First-principles data

MoTe (Cmcm) | r2SCAN+rVV10 | E_f: 0.01 eV/atom
Li2HfO3 (C2/c) | HSE06 hybrid DFT | theoretical lowest direct bandgap: 6.10 eV
ScNiBe2 (R-3m), (02-21) surface, no spin | r2SCAN meta-GGA | surface energy: 1.91 J/m2
CaPdAs (Pnma) | r2SCAN meta-GGA | K_0: 86 GPa
Co3AsP (P1) | r2SCAN+rVV10 | cell volume per atom: 12.1 Å³/atom
SrNi5 (P6/mmm), double counting: fixed, kelvin: 600 | r2SCAN+DMFT at 600 K with a fixed double counting | magnetic-ion contribution to the states at the poorer edge of the DMFT gap (0 if there is no gap or a wide band sets it): 0.00 %
Ta3N5 (Cmcm) | r2SCANh | theoretical electronic band gap: 2.23 eV
HgBe4Se5 (P3) | r2SCAN+rVV10 | E_f: -0.75 eV/atom